Calculated properties

Al2Ir6Zn3Zr (Immm) by N12 → electronic density of states near the Fermi level (within about 0.4 eV) 0.239 states/eV per atom, formation energy referenced to the Fm-3m phases of Ir2ZnAl and Ir2ZnZr -9.561 meV atom⁻¹
NiAs-type aluminum arsenide (P63/mmc), +1.2% isotropic strain within the (0001) plane by DFT-HSE06 → lowest optical phonon frequency at Γ (imaginary shown as negative) 155.7 cm^-1
Al2Mg2SeTe4 (P-3m1), uniaxial ε_[1-100] = +1%, ε⊥ = 0 by ωB97X → computed min. direct gap 6.042 eV
ordered FrCl0.25Br0.75 (Pm-3m) by DFT-HSE06 → computed E_gap 5.04 eV
Zr3TaC (Pm-3m) by AM05 → electronic density of states near the Fermi level (within about 0.4 eV) 0.944 states/eV per atom
CHfSc2Sn (P4/mmm) by DFT-PBEsol → B0 124 GPa
ScSnZn2 (P4/mmm) by DFT (LDA) → electronic density of states near the Fermi level (within about 0.2 eV) 0.287 states/eV per atom, ⟨vF⟩ 8.143 10⁵ m/s
CaLaSe2 (P4/mmm) by revTPSS → volume 27.2 Å³/atom
Fe5Mn (P2/m) by DFT-r2SCAN (remark: doubtful: the cell isn't fully relaxed) → magnetic moment per atom 2.74 μ_B/atom
Ta2O5 (Cmmm), +1% biaxial strain in the (001) plane by DFT-r2SCAN → mean phonon thermal conductivity κph at a temperature of 300 K 11.82 W m-1 K-1, mean κ_lat of the monoisotopic crystal at room temperature 11.83 W m-1 K-1; vs measured: Ta2O5 (phase not stated): thermal conductivity 0.2 W/(m K) (thin film coating, photothermal displacement)
zirconium monotelluride (P4/nmm) by DFT-r2SCAN → G_VRH 30.46 GPa, Young's modulus (Voigt–Reuss–Hill average) 73.15 GPa, C11 142.5 GPa, C12 67.47 GPa, C13 14.08 GPa, C33 27.14 GPa
AgTe2Y (P-3m1) by DFT-PBEsol → computed min. direct gap 0.838 eV
ZrHf2Ru3 (P4/mmm) by optB88-vdW → electronic density of states near the Fermi level (within about 0.2 eV) 0.273 states/eV per atom
2H-zinc(II) selenide, +1% isotropic strain within the (11-20) plane by evGW0@r²SCAN → computed E_gap 2.70 eV; vs measured: unstrained ZnSe (wurtzite, P63mc): band gap 2.8 eV (300 K, direct)
GeSi5 (Imm2) by DFT-PBEsol → computed E_gap 0.44 eV
chalcopyrite copper indium telluride, -1% strain applied along the [100] axis by PET-OMAD-S (machine-learned potential) (remark: without LO-TO splitting) → ω_max(Γ) 183 cm^-1
Si4VW3 (Pmmm) by DFT-HSE06 → computed E_gap 0.00 eV
Al4As3In2P3 (P3m1), +2% isotropic strain within the (0001) plane by PBE0 → computed min. direct gap 2.366 eV
HI2Tl (I4/mcm) by DFT-PBEsol → electron effective mass m* 0.23 m_e
Au9NbV2 (P-3m1) by HSEsol → computed E_gap 0.00 eV
TaNbSi3C5 (P3m1) by DFT-HSE06 → enthalpy of formation 0.03 eV/atom
C4Ru2VW (Pmm2) by DFT-PBEsol → volume 9.5 Å³/atom
Sr2PdPtGe6 (Amm2) by DFT-HSE06 → electronic density of states near the Fermi level (within about 0.2 eV) 0.301 states/eV per atom
LaO4Y (P1) by AM05 → volume 14.0 Å³/atom
CMn6NZn2 (Fm-3m) by MACE-MPA-0 (machine-learned potential) → B0 135 GPa
At6H3LaSc2 (Cm), fixed LaSc2F3At6 cell by DFT (LDA) → computed min. direct gap 2.117 eV
TaNS (R-3m) by r²SCAN+D3(BJ) → unit cell dimension a 3.435 Å, lattice constant c 27.15 Å, ρ 8.152 g/cm³, mean NN distance 2.231 Å
Pt2SSe (P-4m2), -1% uniaxial strain along [110] by DFT-HSE06 → volume 20.0 Å³/atom
γ-BrH4N, -0.75% strain applied along the [100] axis by r²SCAN+D3(BJ) (remark: without LO-TO splitting) → ω_max(Γ) 3268 cm^-1; vs measured: unstrained BrH4N (phase II, disordered cubic (CsCl type), P-43m): highest zone-centre phonon 3135 cm⁻¹ (single crystal, 300 K, F2 N-H stretch (nu3), highest Raman-active fundamental, Raman scattering)
CV2 (P-3m1), -2.4% strain applied along the [11-20] axis by PET-MAD-S 1.6 (machine-learned potential) → E_strain 8.770 meV atom⁻¹, uniaxial stress (+ tensile, − compressive) -10.79 GPa
NaBiHf2O6 (R3), +2% uniaxial strain along [11-20] by MACE-MPA-0 (machine-learned potential) → volume 13.9 Å³/atom
SrRuPb2O6 (R-3) by DFT-HSE06 → volume 14.8 Å³/atom